Calculated properties

| Crystal | Symmetry | System | Functional | Remark | Result | experiment |
|---|---|---|---|---|---|---|
| Cl47 Gd1 Pb7 Se1 Th8 | P1, #1 | - | r2SCAN+rVV10 | the magnetic order is undecided | total magnetic moment per atom 0.11 μ_B/atom | - |
| Be4 O5 Zn1 | Cmc2_1, #36 | - | HSEsol | - | volume per atom 7.5 Å³ per atom | - |
| SmOs2Si2 | I4/mmm | - | r2SCAN | 4f moments left out | total magnetic moment per atom 0.00 μ_B/atom | - |
| PbFe7(SO4)8(OH)7·H2O | P1, #1 | - | r2SCAN+U+rVV10 | - | ρ 3.61 g/cm3; energy above the convex hull of competing phases 21 meV/atom | - |
| h-BN-type ZnO | P63/mmc | - | HSE06 | - | computed electronic band gap 2.73 eV | ZnO (wurtzite, P63mc): band gap 3.37 eV (bulk) |
| Ge1 Ru1 Sm2 | Amm2, #38 | - | r2SCAN | - | volume per atom 23.2 Å³ per atom | - |
| Zr3GeN | Cmcm | (131) surface | r2SCAN | - | surface formation energy 1.92 J/m² | - |
| CaLu4ZrN6 | C2/m | - | r2SCAN | - | total magnetic moment per atom 0.00 μ_B/atom | - |
| F4 Ge11 Se20 | P-4, #81 | - | r2SCAN+rVV10 | - | total magnetic moment per atom 0.00 μ_B/atom | - |
| Ga1 S3 Sc1 | Cmc2_1, #36 | - | r2SCAN+rVV10 | - | total magnetic moment per atom 0.00 μ_B/atom | - |
| Co5Cu3Al8 | Pm-3m | - | r2SCAN | - | largest local moment 1.37 μB; saturation magnetic polarisation Js 0.05 T; magnitude of the spin polarization at the Fermi level 8 %; min(E_non-FM) − EFM -8 meV per magnetic atom | - |
| Ca4Ta2O9 | P-3c1 | - | HSE06 | - | computed electronic band gap 6.28 eV | - |
| Cu4 S7 Si2 Zn1(010) surface | Cc, #9 | slab: large | the study of adsorption in HSE06+D4 (starting from r2SCAN's structures) | at this coverage | energy of adsorption of hydrogen from D4-corrected HSE06 -0.09 eV | - |
| Hg1 Mo1 Te2 | P-6m2, #187 | - | optB86b-vdW | - | computed electronic band gap 1.03 eV | - |
| In1 K1 Te2 | R-3m, #166 | - | r2SCAN+rVV10 | - | ρ 5.06 g/cm3; energy above the convex hull of competing phases 109 meV/atom; energy of cohesion 2.90 eV atom⁻¹ | - |
| B1 Cu1 S2 | P2_1, #4 | - | r2SCAN | - | total magnetic moment per atom 0.00 μ_B/atom | - |
| La1 Mo6 S8(11-20) surface | R-3, #148 | - | RPBE | - | adsorption energy of intact CO2 (RPBE) -0.09 eV | - |
| TlGa3(BO3)4 | R-3 | - | r2SCAN | - | volume per atom 9.3 Å³ per atom | - |
| Ge1 O5 Sr3 | P4/ncc, #130 | - | r2SCAN+rVV10 | - | bulk elastic modulus 60 GPa | - |
| Zn2BeSe3 | Cc | - | r2SCAN | - | volume per atom 20.7 Å³ per atom | - |
| F32 Ga7 In7 Mo1 Na1 | P1, #1 | - | a learned potential, on a structure that the potential relaxed and DFT didn't | - | volume of the MLFF-optimized structure without DFT optimization 14.68 Å³ per atom; E_f (MLIP energy and geometry, not DFT-relaxed) -2.557 eV atom⁻¹; machine-learned force field energy above the hull of competing phases (MLFF-optimised geometry, not optimised by DFT) 56 meV/atom | - |
| Ag2 B1 Pt3 | Cmcm, #63 | - | r2SCAN+D4 | - | bulk elastic modulus 184 GPa | - |
| Sm2Mg2NiCuBi4 | R3m | (01-18) surface | RPBE | relaxed again to a volume 12% larger than its try's | ΔE_H (RPBE) -0.14 eV | - |
| Au7 Bi6 Co1 Sb10 | R-3, #148 | - | r2SCAN | - | heat of formation -0.01 eV atom⁻¹ | - |